Computed values

bilayer of boron phosphide on WSSe (S-W-Se from the bottom) in AbA Cb stacking, stacking sequence read from the bottom up, capital letters denote anions, lattice-matched by strain
functional: r2SCAN+rVV10
remark: not checked against measurements
energy vs. the AbA Ba stacking: -20.82 meV per unit cell
vertical distance between the nearest atomic planes of adjacent layers: 3.495 Å
electrostatic potential difference (vacuum above minus vacuum below): 849.8 mV
interlayer shear mode of rigid layers: 25.5 cm^-1
interlayer breathing mode of rigid layers: 52.7 cm^-1
Δne transferred from the lower to the upper layer: -5.74 ×10¹² cm⁻²